Simulation summary

LaIrSi3 (space group I4mm) / DFT (r2SCAN) / shear modulus 73 GPa / Young's modulus 184 GPa